According to r2SCAN+rVV10, bis(hexafluoroacetylacetonato)copper adsorbed on a full inhibitor layer of butanethiol (bound by BuSH → C4H9S* + ½ H2; 6.1 per nm²), less one molecule per cell, on Cu(111) (clean surface) (1.48 nm² cell) (remark: not checked against measurements; the adsorbed precursor is ionized, so this holds only at about one per cell) has a molecular adsorption energy (negative if bound) of -1.15 eV.
At the transition-state theory on optB88-vdW//r2SCAN+rVV10 level, the reaction RuCpEt(CO)2 → Ru(C5H5)Et(CO)* + CO* (RuCpEt(CO)2 = dicarbonyl(cyclopentadienyl)(ethyl)ruthenium) at a full inhibitor layer of acetylacetone (enol) (bound by Hacac → C5H7O2* + ½ H2; 3.4 per nm²) on clean TiN(100) (1.78 nm² cell, gas at 10 Pa) (remark: not checked against measurements; from a constrained structure, not a true saddle; with estimated vibrations) shows a log10 of the reaction probability per collision (250 °C) of -40.1.